DFT results

(111) facet of In2O3 in the bixbyite structure, hydroxylated to 3.4 bridging OH per nm², surface In atom (bonded to 5 O, and to N of the adsorbate; 1.7 Å below the adsorbate-free surface's top heavy atom; one of 3 alike) beside the adsorbed product of the step OH* + N2H4 → NHNH2* + H2O, 0.56 nm⁻² coverage / r²SCAN ΔSCF on r²SCAN+rVV10 geometries (remark: its calibration, in a metal, may not carry over; the product may have lower forms) / binding energy Eb of the indium 3d5/2 level with respect to the vacuum level of the surface without adsorbates (calibrated to one measured line) 448.56 eV
InGaZnO4 (amorphous, 6.9 surface OH per nm²), surface In atom (bonded to 4 O; 1.2 Å below the adsorbate-free surface's top heavy atom) beside the adsorbed product of the step O-H* + O-ZnEt* → (O)2Zn* + C2H6 (earlier: ZnEt2 binds at O-H and loses Et as C2H6), 0.86 nm⁻² coverage / PBEsol ΔSCF on r²SCAN+rVV10 geometries (remark: its lab check passed, but had no case like this; one small patch, and a learned potential made the glass; the surface is metastable, as it has a lower form; its calibration, in a metal, may not carry over; the product may have lower forms) / binding energy Eb of the indium 3d5/2 level with respect to the vacuum level of the surface without adsorbates (calibrated to one measured line) 449.53 eV
clean InP(110), surface In atom (bonded to 3 P, and to O of the adsorbate; 0.4 Å below the adsorbate-free surface's top heavy atom) beside reacted H2O2 (split into O (on P) and H2O (on In)), 0.68 nm⁻² coverage / r²SCAN ΔSCF on r²SCAN+rVV10 geometries (remark: its lab check passed, but had no case like this; its calibration, in a metal, may not carry over; other products may be lower) / binding energy Eb of the indium 3d5/2 level with respect to the vacuum level of the surface without adsorbates (calibrated to one measured line) 449.20 eV
hydroxylated MgO(111) (13.1 bridging OH/nm²), In atom (bonded to 3 C, and to O of the surface) of intact adsorbed InMe3, 1.09 nm⁻² coverage / HSE06 ΔSCF on r²SCAN+rVV10 geometries (remark: its lab check passed, but had no case like this; its calibration, in a metal, may not carry over) / binding energy Eb of the indium 3d5/2 level with respect to the vacuum level of the surface without adsorbates (calibrated to one measured line) 447.23 eV